DFT results

a Si dangling bond (backed by two Si and one O) near the interface of HfO2 on Si(001), 0.6 Å into the Si from interface 2, the lower (001) face of Si against HfO2, total charge 0, reaction: Si• + HCl → Si-Cl + H | r²SCAN (remark: one path at one site in one model; the released atom ends up bonded, not free; not checked against measurements) | EFS − E(DB⁰) − E(HCl, gas): -0.32 eV
a Ge dangling bond (backed by two Ge and one Si) near the interface of SiO2 on relaxed Si0.25Ge0.75(001), 0.5 Å into the Si0.25Ge0.75 from interface 2, total charge 0, reaction: Ge• + HCl → Ge-Cl + H | RPBE (remark: one path at one site in one model; the released atom ends up bonded, not free; not checked against measurements) | EFS − E(DB⁰) − E(HCl, gas): 0.57 eV